DFT results

Calculations on an O atom (neighbours Ga at 1.84 Å (which has 4 O), Zn at 2.06 Å (4 O), In at 2.25 Å (6 O); 2.88 Å from the defect) at interstitial H (charge 0; as H on metal; nearest metals Zn at 1.6 Å, Ga at 2.6 Å, Zn at 3.2 Å, Ga at 3.4 Å and In at 3.4 Å) in amorphous mixed oxide of indium, gallium and zinc in the atomic proportions 1:2:1 with r²SCAN (remark: a learned potential made the glass; the structure isn't a minimum in HSE06; this form is never the stable one in HSE06) yield a s-like net spin within the atom's PAW radius of 0.004 electrons and an on-site p spin magnetisation within the PAW radius of 0.081 electrons.
With HSE06 on r2SCAN geometries, we obtain for an O atom (neighbours Ga at 1.83 Å (which has 3 O), In at 2.24 Å (6 O), In at 2.36 Å (7 O), In at 2.59 Å (6 O); 2.9 Å from the defect) at an O vacancy (charge +1; the missing O was bonded to 1 In and 2 Ga; nearest metals Ga at 1.7 Å, Ga at 1.7 Å, In at 2.6 Å, In at 3.6 Å and In at 3.9 Å) in non-crystalline In-Ga oxide of metal composition In:Ga = 1:1 (remark: a learned potential made the glass; this form is never the stable one in HSE06) a s-like net spin within the atom's PAW radius of 0.006 electrons and an on-site p spin magnetisation within the PAW radius of 0.105 electrons.